{"compound": "tetragonal MgZnSnO4", "space_group": "P4122", "method": "r2SCAN+rVV10", "bulk modulus [GPa]": 160}
{"compound": "Sc3Sb2Te", "space_group": "Immm", "method": "r2SCAN+rVV10", "bulk modulus [GPa]": 71}
{"compound": "orthorhombic CaTaO2N", "space_group": "Pmc21", "method": "r2SCAN", "bulk modulus [GPa]": 170}
{"compound": "Lu2NiSn2", "space_group": "C2/m", "method": "r2SCAN+rVV10", "bulk modulus [GPa]": 92}
{"compound": "hexagonal Rb3Se2S", "space_group": "P-62m", "method": "r2SCAN+rVV10", "bulk modulus [GPa]": 18}
{"compound": "HfVMo", "space_group": "Imma", "method": "r2SCAN", "bulk modulus [GPa]": 184}
{"compound": "tetragonal PdAu3", "space_group": "I4/mmm", "method": "r2SCAN+rVV10", "bulk modulus [GPa]": 173}
{"compound": "rhombohedral HfH2Te", "space_group": "R-3m", "method": "r2SCAN+rVV10", "bulk modulus [GPa]": 49}